Computed values

compound, symmetry, functional, computed bandgap [eV]
MgFeSn2O6, "R3, no. 146", HSE06, 0.00